Simulation summary

Crystal, Symmetry, Method, Remark, Formation energy per atom [eV per atom], lab value
CoPt7, Fm-3m, SOGGA, -, 0.0, -
Hf4RhPd, P4/mmm, r²SCAN+SOC, -, -0.6, -
Cu2ThBr6, P-31m, BEEF-vdW, -, -1.2, -
In4GeSb2Se, I-42m, PBEsol, -, -0.1, -
ZrPtCu2, P4/mmm, HSE06, -, -0.3, -
Na2Ga2O2SSe, Pm, PBEsol, -, -1.4, -
K2Li2SeTe, P4mm, r2SCAN, -, -1.3, -
RbCdP, P4/nmm, rSCAN, doubtful: it includes the strain energy of another functional's geometry, -0.4, -
SbNTe, P21/c, HSE06+D3(BJ), -, 0.1, -
Al2AsBi, I-42d, HSE06, doubtful: it includes the strain energy of another functional's geometry, -0.3, -
CaRu2S5O, Cm, HSE06, -, -0.7, -
SrPd2Pt2Ag, Imm2, WC, doubtful: it includes the strain energy of another functional's geometry, -0.4, -
MgCdInBi, Pmmm, LDA, -, 0.0, -
LiLa2CuO2S2, P-4m2, PBEsol, -, -2.3, -
rhombohedral perovskite LaAlO3, -, PBEsol, -, -3.4, "formation enthalpy = -1801.6 kJ/mol (perovskite, 298 K)"
Ag2ZnSiO4, I-4, PBEsol, -, -1.4, -
Hf2PdGa, Fm-3m, PBEsol, -, -0.5, -
Zr2VW, R-3m, MACE-MPA-0 (machine-learned potential), -, 0.2, -
Zn2C, P-3m1, HSE06, -, 1.0, -
Sb4SeTe5, C2/m, r²SCAN+D3(BJ), -, -0.2, -
CdHgZn2S4, P-42m, WC, doubtful: it includes the strain energy of another functional's geometry, -0.6, -
Nb4Rh4SbP3, P-43m, MACE-MPA-0 (machine-learned potential), -, -0.3, -
NaSc2BiO6, R3, SevenNet-0 (machine-learned potential), -, -2.3, -
CsNa2SbSe2S2, Fmm2, SOGGA11, doubtful: it includes the strain energy of another functional's geometry, -0.6, -
BaNi2As2, P-3m1, AM05, -, -0.5, -
V2RuNiSn2, I-42d, r2SCAN, -, -0.1, -
BaCdCO3F2, P63/m, r2SCAN, -, -2.5, -
Li2TeI6, R-3, optB88-vdW, -, -1.0, -
LaCuSi, P63/mmc, PBEsol, -, -0.6, -
CaPd2Sn, R-3m, r2SCAN, -, -0.7, -
CaBi2ZrO6, R3, LDA, doubtful: it includes the strain energy of another functional's geometry, -2.6, -
KNaYScSe4, P2/m, AM05, doubtful: it includes the strain energy of another functional's geometry, -1.6, -